{"compound": "SrZrSb₂", "space_group": "No. 166", "system": "in the SrTiSb₂ lattice", "method": "MVS", "DOS near E_F (about ±0.2 eV) [states/eV per atom]": 0.164, "mean Fermi velocity ⟨v_F⟩ [10⁵ m/s]": 6.089}
{"compound": "VTiSi4", "space_group": "F222", "system": "+3% biaxial strain in the (001) plane, other dimensions held", "method": "PBEsol", "DOS near E_F (about ±0.2 eV) [states/eV per atom]": 0.350, "energy difference ΔE with respect to the unstrained lattice [meV atom⁻¹]": 26.59, "average in-plane stress (σ_xx + σ_yy)/2 (tensile > 0) [GPa]": 10.00}
{"compound": "AuAg", "space_group": "No. 129", "method": "WC", "DOS near E_F (about ±0.2 eV) [states/eV per atom]": 0.280}
{"compound": "NbMo₂S₃Se₃", "space_group": "No. 156", "system": "uniaxially strained by +1% along [11̄00], zero transverse strain", "method": "LDA", "DOS near E_F (about ±0.2 eV) [states/eV per atom]": 0.313}